First-principles data

Task: estimate the r²SCAN+rVV10 result for a VBi3(100) slab (Pnma).
Answer: specific surface energy 0.42 J/m2

Experiment gives NiCO3 (R-3c) a formation enthalpy of -682.2 kJ/mol (298 K).
Q: What does r²SCAN+U give for calcite-type NiCO3?
A: The formation energy is -1.51 eV/atom.

Task: estimate the DFT-r2SCAN result for Mn2Ni3Si3 (Pbam).
Answer: largest site-resolved magnetic moment 2.93 Bohr magnetons, magnetization 0.00 T, absolute spin polarisation at the Fermi level 0.00 % and energy gain of the FM state over the most stable alternative spin configuration -8 meV per magnetic atom

Q: What does r²SCAN+rVV10 give for SnMoSe5 (Pca2_1)?
A: The formation energy is -0.43 eV/atom.

Q: What does DFT-r2SCAN give for Mn3BC (Cmcm)?
A: The net magnetic moment μ is 1.47 μB per atom.

Q: What does r²SCAN+rVV10 give for RuSi2As4 (Pbca) (spin-restricted)?
A: The formation energy is -0.21 eV/atom.

Q: What does r²SCAN+U give for NiIn2SnO6 (R3)?
A: The formation energy is -1.77 eV/atom.

Q: What does DFT-r2SCAN give for Ca3Y2Sb4 (Pc)?
A: The theoretical density is 4.82 g/cm3, the formation energy with respect to competing phases is 22 meV/atom and the atomization energy per atom is 4.04 eV/atom.

Task: estimate the DFT-r2SCAN result for CuGe2O5 (Pmma).
Answer: volume 9.8 Å³ per atom

Task: estimate the DFT-r2SCAN result for Sc4MnRh6Si6 (Im-3m) (spin-restricted).
Answer: volume 14.9 Å³ per atom

Task: estimate the DFT-r2SCAN result for NiZn2Al (P2_1/m).
Answer: net magnetic moment μ 0.00 μB per atom

Task: estimate the DFT-r2SCAN result for Y2PaRh2 (C2/c).
Answer: volume 24.0 Å³ per atom

Task: estimate the r²SCAN+rVV10 result for YbSiBr6 (P-31m) (remark: the magnetic order is undecided).
Answer: largest site-resolved magnetic moment 0.79 Bohr magnetons and magnetization 0.00 T

Q: What does r²SCAN+U give for Mn2AlO2F3 (Cm)?
A: The theoretical minimum direct band gap is 1.95 eV.

Task: estimate the DFT-r2SCAN result for ThFe2As2 (I4/mmm) (spin-restricted).
Answer: theoretical density 9.87 g/cm3, atomization energy per atom 4.67 eV/atom and total DOS at the Fermi energy 0.429 per eV per atom

Task: estimate the DFT-r2SCAN result for Hf2ZrTaGaSi (C2).
Answer: net magnetic moment μ 0.00 μB per atom

Q: What does DFT-r2SCAN give for OsNbO4 (Pca21)?
A: The theoretical density is 8.63 g/cm3 and the atomization energy per atom is 6.31 eV/atom.

Experimentally, Cs2O (CdI2 type) has a cohesive energy of 173 kcal/mol. Experimentally, Cs2O (R-3m) has a density of 4.65 g/cm³.
Task: estimate the r²SCAN+rVV10 result for Cs2O (P-3m1).
Answer: theoretical density 4.81 g/cm3 and atomization energy per atom 2.66 eV/atom

Q: What does HSEsol give for Cs5K19Te12 (P-62m)?
A: The net magnetic moment μ is 0.00 μB per atom.

Q: What does DFT-r2SCAN give for Ba3LaCuAs4 (P2/c) (spin-restricted)?
A: The volume is 32.0 Å³ per atom.

Q: What does derived from r²SCAN and from the RPA on the volume (on r²SCAN's orbitals) give for Ag2S (Cmcm)?
A: The relative shrinkage in the random-phase approximation (RPA) is 2.6 %.

Task: estimate the DFT-r2SCAN result for a TiCr3Al2(11-22) slab (P-3m1).
Answer: specific surface energy 2.02 J/m2

Q: What does DFT-r2SCAN give for Ti3W2B4C3 (P-6m2)?
A: The theoretical density is 8.70 g/cm3, the atomization energy per atom is 7.20 eV/atom and the total DOS at the Fermi energy is 0.31 per eV per atom.

Task: estimate the r²SCAN+U result for CuBeO2 (P4_2/mmc).
Answer: shear elastic modulus 68 GPa and elastic modulus 182 GPa